DFT results

1. monoclinic hafnium(IV) oxide, Y<sub>Hf</sub>–Sc<sub>Hf</sub> complex, charge -1, spin 1/2, about C1 symmetry, nucleus: Hf with 7 O at 2.02 to 2.21 Å, 2.17 Å from the atom with the most spin: PBEsol on HSE06 geometries (remark: this charge is never the stable one) net spin within the atom's Voronoi cell -0.011 electrons
2. 4H-SiC (P63mc), Os on Si's site, 4H polytype, charge +1, spin 1/2, on the quasi-cubic site of Si, about Cs symmetry, nucleus: Os with 4 C at 1.95 to 1.98 Å, part of the defect and with the most spin: HSE06 hybrid DFT net spin within the atom's Voronoi cell 0.667 electrons, N<sub>s</sub>↑ − N<sub>s</sub>↓ in the atom's PAW sphere 0.049 electrons, p contribution to the site's PAW-sphere spin magnetisation 0.002 electrons, integrated d spin density inside the atomic PAW sphere 0.656 electrons, atomic f spin population ρ<sub>f</sub> (PAW sphere) -0.004 electrons